Calculated properties

According to DFT-HSE06, Pt3Bi2Se2 [#199] (at the r2SCAN equilibrium geometry) has a mean Fermi velocity vF of 7.73 ×10⁵ m/s.

According to LAK, LaHg3 [#194] (at the r2SCAN equilibrium geometry) has a mean Fermi velocity vF of 5.22 ×10⁵ m/s.